r²SCAN+U gives CrRhAsO6 (P-31c) a shortest As–O bond length of 1.83 Å, a shortest Cr–O bond length of 1.93 Å and a shortest Rh–O bond length of 2.03 Å.
DFT (r2SCAN) gives PtNiY2Si4 (Amm2, No. 38) a volume of 17.1 Å³ per atom.
DFT (r2SCAN) predicts that Ga4RuNi2Ca (R-3m, No. 166) has a ħω_p of 3.90 eV, a Fermi-surface rms average of v_F of 4.41 ×10⁵ m/s, a product of electrical resistivity ρ and carrier mean free path λ of 17.4 ×10⁻¹⁶ Ω m², a smallest principal plasma frequency of 1.82 eV, an ω_p,max of 4.60 eV and a ρλ product along the best axis of 12.9 ×10⁻¹⁶ Ω m².
DFT (r2SCAN) gives Ir2La3B2N3 (I4/mmm, No. 139) a shear elastic modulus of 75.3 GPa, a modulus of elasticity of 198 GPa, a Poisson's ratio σ of 0.31, a density ρ of 9.49 g cm⁻³, a B of 175 GPa and a universal anisotropy factor A_U of 0.27.
r²SCAN+rVV10 predicts that C8H7BrO3 (C2/c, No. 15) has a formation enthalpy of -0.33 eV/atom.
DFT (r2SCAN) gives Zr2Sc6N (C2/c, No. 15) a net magnetic moment μ of 0.34 Bohr magnetons per atom.
DFT (r2SCAN) gives Ga5Ni6Mn (Cmmm, No. 65) a highest spin moment in any atom-centred sphere of 3.75 μ_B.
DFT (r2SCAN) gives GaRu3Ta2 (Cmmm, No. 65) a Fermi-level density of states of 0.57 per eV per atom.
r²SCAN+rVV10 predicts that CdK2GeBr6 (R3, No. 146) has an energy offset between the first and second valence bands of 0.99 eV.
DFT (r2SCAN) predicts that Al4Ga3InBa2 (P-4m2, No. 115) has an interband imaginary permittivity ε″ at 0.5 eV of 37, an interband imaginary permittivity ε″ at 0.75 eV of 31, an interband imaginary permittivity ε″ at 1 eV of 24, an interband imaginary permittivity ε″ at 1.25 eV of 22, an interband imaginary permittivity ε″ at 1.5 eV of 24 and an interband imaginary permittivity ε″ at 2 eV of 29.
DFT (r2SCAN) gives Nb2ZrGe2 (P4/mbm, No. 127) a reflectance at 450 nm of 49 %, a reflectance at 550 nm of 51 %, a reflectance at 633 nm of 53 % and a reflectance at 650 nm of 53 %.
r²SCAN shifted to the HSE06 gap predicts that Rb3Ag2SrF9 (C2/m) has a RI (long-wavelength limit) of 2.75, an ion-clamped dielectric constant of 7.56, a long-wavelength refractive-index anisotropy of 0.807, a Δn at 589 nm of 2.053, a direct absorption onset at α = 1 μm⁻¹ of 0.80 eV and a calculated absorption onset relative to the band gap of 0.00 eV.
r²SCAN+rVV10 gives Sn4Bi3 (R-3m) a mean Bader charge on tin atoms of 0.17 e and a mean Bader charge on bismuth atoms of -0.23 e.
DFT (r2SCAN) predicts that PrCo2B2 (I4/mmm) has a shortest Co–B bond length of 1.97 Å and a shortest Pr–B bond length of 3.04 Å.
DFT (r2SCAN) gives Ir2Y3Si4 (C2/m, No. 12) an interband imaginary permittivity ε″ at 3 eV of 14 and an interband imaginary permittivity ε″ at 5 eV of 8.9.
DFT (r2SCAN) gives Y4CPSe2 (P2/m, No. 10) a second-order elastic constant C46 of 17.2 GPa.
r²SCAN+rVV10 predicts that V2P4S13 (P-1, No. 2) has a shear elastic modulus of 10.0 GPa, a modulus of elasticity of 25.2 GPa, a Poisson's ratio σ of 0.27, a density ρ of 2.41 g cm⁻³, a B of 15.2 GPa and a universal anisotropy factor A_U of 7.3.
DFT (r2SCAN) predicts that GaPd4La2Sb3 (P-4m2, No. 115) has a density of states at the Fermi level with spin-orbit coupling of 0.42 per eV per atom.
hybrid DFT (HSE06) predicts that Sr4Nb3VO12 (Im-3m) has a max abs(m) in V atomic spheres of 1.86 μ_B.
DFT (r2SCAN) predicts that BaYPt (P4/nmm) has an electric field gradient (EFG) V_zz at barium nuclei of -2.83 ×10²¹ V/m², a quadrupole asymmetry parameter for barium of 0.00, a Ba quadrupolar coupling constant C_Q (absolute value) of 16.1 MHz, a highest Ba NQR frequency of 8.07 MHz, an electric field gradient (EFG) V_zz at yttrium nuclei of 4.80 ×10²¹ V/m² and a quadrupole asymmetry parameter for yttrium of 0.00.
hybrid DFT (HSE06) gives IrGd6Cl10 (P-1, No. 2) a calculated band gap E_g of 0.56 eV.
DFT (r2SCAN) predicts that GaZn4Rh (C2/c, No. 15) has a L* (CIELAB colour) of 81, a CIELAB a* of 0.00, a CIELAB b* (+ yellow, − blue) of 4 and a chroma (C*_ab) of 4.
hybrid DFT (HSE06) gives PuPtK2O6 (Fm-3m, No. 225) (remark: In HSE06's run a moment on Pu fell from 2.06 to 0.00 μB. In many like cases that we examined, a state that kept its moment lay lower in HSE06, so this gap may be a higher state's, and far off) a calculated band gap E_g of 1.93 eV.
hybrid DFT (HSE06) predicts that MnLa2N3 (Immm, No. 71) has a calculated band gap E_g of 0.74 eV.
hybrid DFT (HSE06) gives β-CdP2O6 a calculated minimum vertical gap between the valence and conduction bands of 5.81 eV and a calculated band gap including spin-orbit coupling of 5.79 eV.
DFT (r2SCAN) gives Fe2SrC2 (I4/mmm, No. 139) an electric field gradient (EFG) V_zz at carbon nuclei of 1.84 ×10²¹ V/m² and a quadrupole asymmetry parameter for carbon of 0.00.
DFT (r2SCAN) gives Zn10Co2Sc (Cmcm, No. 63) a volume of 14.1 Å³ per atom.
DFT (r2SCAN) gives TlBS3 (P21/c) a second-order elastic constant C44 of 8.3 GPa, a second-order elastic constant C55 of 13.5 GPa, a second-order elastic constant C66 of 10.5 GPa, a second-order elastic constant C15 of -1.5 GPa, a second-order elastic constant C25 of 3.8 GPa and a second-order elastic constant C35 of -22.1 GPa.
DFT (r2SCAN) gives BiCaSrF2 (I4mm, No. 107) a real dielectric function ε_1(633 nm) of -0.83 and an imaginary part of the dielectric function at 633 nm of 0.31.
DFT (r2SCAN) gives Zn4Au3Rh (P4/mmm, No. 123) a n(Rh 4d) per atom summed over filled states of 8.8, a band center ε_4d − E_F of occupied Rh states of -2.30 eV, a n(Au 5d) per atom summed over filled states of 9.8, a band center ε_5d − E_F of occupied Au states of -5.14 eV, a n(Zn 3d) per atom summed over filled states of 10 and a band center ε_3d − E_F of occupied Zn states of -7.67 eV.
r²SCAN+U+rVV10 predicts that TlMnBr6 (C2/m) has an average electron effective mass of 3.20 m_0.
hybrid DFT (HSE06) predicts that TlFeP2O8 (I-4m2, No. 119) has a max abs(m) in Fe atomic spheres of 4.21 μ_B.